(1 0 0) tetragonal CdK₂SiSe₄ surface (I4̄), t_film = 11.3 Å / LDA (remark: doubtful: it includes the strain energy of another functional's geometry) / surface energy 0.31 J/m²
trigonal Ge₃C (P3m1), neutral Ge_C center (site 1 of 2), 32-atom simulation cell / LDA / DOS near EF (about ±0.4 eV) 0.136 states/eV per atom
tetragonal NbVO₄ (I4̄m2) / RPBE / DOS near EF (about ±0.2 eV) 0.546 states/eV per atom / spin polarization around the Fermi energy 89.82 % / largest atomic spin magnetic moment 1.689 Bohr magnetons
LaTiGe2 (Cmcm), (001) surface, 4.1 Å film / PBE / DOS near EF (about ±0.2 eV) 1.317 states/eV per atom
monoclinic ordered PtGe₀.₅Si₀.₅ (Pm) / rev-vdW-DF2 / DOS near EF (about ±0.4 eV) 0.269 states/eV per atom
HfSSe, isolated sheet / PBE / ionisation energy 5.82 eV
trigonal ordered Ta₀.₅Nb₀.₅N (P3m1) / PET-MAD-S 1.6 (machine-learned potential) / G_VRH 184.2 GPa / VRH Young's modulus 446.9 GPa / elastic modulus C11 499.6 GPa / elastic modulus C12 186.6 GPa / elastic modulus C13 91.39 GPa / elastic modulus C33 599.6 GPa
(0 0 1) monoclinic Cr₂NiTe₄ surface (C2/m), t_film = 11.9 Å / MACE-MPA-0 (machine-learned potential) / surface energy 0.80 J/m²
orthorhombic Ti₈CN₃ (C222) / PBEsol / DOS near EF (about ±0.4 eV) 0.504 states/eV per atom / mixing enthalpy with respect to I41/amd Ti₂N and I41/amd Ti₂C -6.504 meV atom⁻¹
rhombohedral ordered In₀.₅Ga₀.₅S (R3m), isolated sheet, 1L nanosheet / PBE+D3(BJ) / average nearest-neighbor distance ⟨dNN⟩ 2.444 Å / z_max − z_min of the atomic positions 4.950 Å / lattice parameter a 3.720 Å
(0 1 0) monoclinic ordered Ga₀.₅Al₀.₅Sb surface (Cm), t_film = 8.4 Å / r2SCAN / DOS near EF (about ±0.2 eV) 0.417 states/eV per atom
monoclinic WNbS₄ (Cm), isolated sheet, 2-layer / PBE+D3(BJ) / DOS near EF (about ±0.2 eV) 0.486 states/eV per atom